Computed values

We ran GGA-PBEsol on spinel magnesium gallate (#227) (-3% isotropic strain within the (001) plane) and found that its frequency of the lowest Γ-point optical mode (negative values denote imaginary frequencies) is 123.7 cm⁻¹, its average electronic part of the relative permittivity is 3.647, its orientationally averaged refractive index in the long-wavelength limit is 1.910 and its n$_e$ − n$_o$ is 0.012. Experiment gives unstrained MgGa2O4 (spinel, Fd-3m) a refractive index of 1.869 (single crystal, at 800 nm, ellipsometry). We ran PET-MAD-S 1.6 (machine-learned potential) on cubic spinel germanium nitride (-1.5% isotropic strain within the (001) plane) and found that its frequency of the lowest Γ-point optical mode (negative values denote imaginary frequencies) is 150.4 cm⁻¹. We ran RPBE on LiGa$_2$ (#225) and found that its frequency of the lowest Γ-point optical mode (negative values denote imaginary frequencies) is 97.86 cm⁻¹. When PbSi7C8 (P3m1) is calculated with PET-OMat-S (machine-learned potential), the frequency of the lowest Γ-point optical mode (negative values denote imaginary frequencies) is 57.19 cm⁻¹. When MgZnO$_2$ (#166) (+1% isotropic strain within the (0001) plane) is calculated with GGA-PBE, the frequency of the lowest Γ-point optical mode (negative values denote imaginary frequencies) is 146.5 cm⁻¹, the average electronic part of the relative permittivity is 4.109, the orientationally averaged refractive index in the long-wavelength limit is 2.027 and the n$_e$ − n$_o$ is -0.025. When Ag$_3$Bi (#221) is calculated with SevenNet-l3i5 (machine-learned potential), the frequency of the lowest Γ-point optical mode (negative values denote imaginary frequencies) is 43.69 cm⁻¹. When WVN2 (P4/mmm) is calculated with MACE-MPA-0 (machine-learned potential), the frequency of the lowest Γ-point optical mode (negative values denote imaginary frequencies) is -155.2 cm⁻¹. We ran PET-OMat-S (machine-learned potential) on W2ReO9 (P4/mmm) and found that its frequency of the lowest Γ-point optical mode (negative values denote imaginary frequencies) is 49.24 cm⁻¹.